First-principles data

formula, space group, case, functional, remark, effective mass of electrons [m₀]
rhombohedral NaScTi2O6, R3, -, WC, doubtful, 1.62
monoclinic LiLu2NbO6, P2_1/c, -, HISS+SOC, -, 1.30
fluorite calcium fluoride, -, ε_biax = -1.5% in the (110) plane, HSE03, -, 0.55
orthorhombic KTlCdSiS4, I222, -, TASK, -, 0.75
tetragonal B2PAs, I-42d, -0.8% [001] uniaxial strain, TASK, -, 0.28
rhombohedral PbGe6Se3Te4, R3m, -, TM, -, 0.35
Pb3Sn2SeTe4, Imm2, -, r2SCAN meta-GGA, -, 0.15
triclinic C18H14O2S2, P-1, -, optB88-vdW, -, 0.99
orthorhombic ordered Si1.5Ge0.5C, Cmc2_1, +1% [100] uniaxial strain, SCAN+rVV10, -, 0.31
La4SiGeBr4, P2/m, +2.4% shear strain between [100] and [010], EV93, doubtful, 0.47
triclinic ordered CdBe2Se1.5S1.5, P1, -, r2SCAN meta-GGA, doubtful, 0.29
cubic CsTlNaYCl6, F-43m, -, DFT-LDA, -, 0.53
monoclinic C18H16O4S2, P2_1/c, at 4 GPa, HSE06+D3, doubtful, 6.26
monoclinic C6H8I2N2Ni, P2/c, -, SOGGA, -, 1.86
Pb2CaB2Se6, C2/m, -, DFT (PBEsol), -, 0.25
monoclinic Ba2BiSb3S8, Cm, -, r2SCAN+D3(BJ), -, 0.29